{"formula": "the reaction Si3H8* → SiH3SiH2SiH2* + H* on Si-terminated NbSi2(10-12) precovered with 9.1 Cl per nm²", "case": "1.53 nm² cell", "xc": "RPBE//rev-vdW-DF2", "remark": "the layer has a lower arrangement that the search missed; the surface itself rearranges; the layer rearranges into a higher form than its reference, and a lower one may exist; the search may have missed a lower arrangement of the layer; may include a further rebuilding of the surface; the barrier may be far too high, as the top wasn't joined to the reactant; getting through the layer probably has a higher barrier; no saddle, as the path falls straight to the products; further bonds break past the saddle", "energy of the proposed path's top relative to the gas-phase reactant [eV]": 1.91}